[r2SCAN] Nb₅Se₄ (I4/m, tetragonal): distance between the nearest niobium and selenium atoms = 2.61 Å
[r2SCAN] In₄P₆N₁₂S (Cm, monoclinic): distance between the nearest phosphorus and nitrogen atoms = 1.59 Å, distance between the nearest indium and nitrogen atoms = 2.13 Å, distance between the nearest indium and sulfur atoms = 2.39 Å
[r²SCAN+rVV10] Ba₃FeUS₆ (R-3c, rhombohedral): distance between the nearest iron and sulfur atoms = 2.54 Å, distance between the nearest uranium and sulfur atoms = 2.71 Å, distance between the nearest barium and sulfur atoms = 3.15 Å
[r2SCAN] Ca₄Hf₄O₁₁ (Pm, monoclinic): distance between the nearest hafnium and oxygen atoms = 2.06 Å, distance between the nearest calcium and oxygen atoms = 2.32 Å
[r2SCAN] Na₂ZrSi₄O₁₁ (C2/c, monoclinic): distance between the nearest silicon and oxygen atoms = 1.60 Å, distance between the nearest zirconium and oxygen atoms = 2.06 Å, distance between the nearest sodium and oxygen atoms = 2.34 Å
[r2SCAN] Yb3Ge5 (P-62m): distance between nearest germanium atoms = 2.56 Å, distance between the nearest ytterbium and germanium atoms = 3.04 Å
[r²SCAN+rVV10] BaAu₂SnS₄ (C222₁, orthorhombic): distance between the nearest gold and sulfur atoms = 2.32 Å, distance between the nearest tin and sulfur atoms = 2.43 Å, distance between the nearest barium and sulfur atoms = 3.24 Å
[r²SCAN+U] Ca₂NiTe₄O₁₀Cl₂ (P-1, triclinic): distance between the nearest tellurium and oxygen atoms = 1.84 Å, distance between the nearest nickel and oxygen atoms = 2.01 Å, distance between the nearest calcium and oxygen atoms = 2.28 Å, distance between the nearest nickel and chlorine atoms = 2.48 Å
[r2SCAN] ZnInGaSe2S2 (C2): distance between the nearest gallium and sulfur atoms = 2.30 Å, distance between the nearest zinc and sulfur atoms = 2.34 Å, distance between the nearest gallium and selenium atoms = 2.41 Å, distance between the nearest indium and sulfur atoms = 2.49 Å
[r²SCAN+rVV10] ThPo₂Br₂ (C2/m, monoclinic): distance between the nearest thorium and bromine atoms = 2.91 Å, distance between nearest polonium atoms = 3.02 Å
[r2SCAN] SrMgAsF (P4/nmm, tetragonal): distance between the nearest strontium and fluorine atoms = 2.50 Å, distance between the nearest magnesium and arsenic atoms = 2.66 Å
[r²SCAN+U] NaCoZr₂F₁₁ (C2/m, monoclinic): distance between the nearest zirconium and fluorine atoms = 1.95 Å, distance between the nearest cobalt and fluorine atoms = 2.03 Å, distance between the nearest sodium and fluorine atoms = 2.20 Å
[r2SCAN] Zn(N3)2 (C2): distance between nearest nitrogen atoms = 1.13 Å, distance between the nearest zinc and nitrogen atoms = 1.97 Å
[r2SCAN] double perovskite LiNd₂OsO₆: distance between the nearest osmium and oxygen atoms = 1.96 Å, distance between the nearest lithium and oxygen atoms = 2.06 Å, distance between the nearest neodymium and oxygen atoms = 2.36 Å
[r2SCAN] KPO₂NH (R-3, rhombohedral): distance between the nearest nitrogen and hydrogen atoms = 1.03 Å, distance between the nearest phosphorus and oxygen atoms = 1.49 Å, distance between the nearest potassium and oxygen atoms = 2.75 Å
[r2SCAN] Sr₃ZnIrO₆ (C2/c, monoclinic): distance between the nearest iridium and oxygen atoms = 1.99 Å, distance between the nearest zinc and oxygen atoms = 2.07 Å, distance between the nearest strontium and oxygen atoms = 2.45 Å